{"formula": "freestanding (110)-oriented rutile TiO2 (P42/mnm) film 6 cation layers thick", "case": "2×1 cell with bare faces: 1 Ce substituted for Ti, 38 Å² cell, dopant layer = outermost cation layer", "xc": "one-shot HSE06 on r²SCAN+rVV10 orbitals and geometries", "remark": "not checked against measurements", "solution energy (taking up fluorite CeO2 and giving off rutile TiO2) [eV per Ce]": 1.397}
{"formula": "a free-standing (101) film of 6 cation layers cut from tetragonal (P42/nmc) Hf0.5Zr0.5O2", "case": "indexed on a 3.6 × 3.6 × 5.2 Å cell, Hf and Zr in alternate planes, bare, doped with 1 Ce for Hf per 45 Å² cell, dopants in the middle layers", "xc": "PBEsol on r²SCAN+rVV10 geometries", "remark": "not checked against measurements", "solution energy (taking up fluorite CeO2 and giving off monoclinic HfO2) [eV per Ce]": 0.228, "magnitude of the change on doping in the vacuum-level step [eV]": 0.00}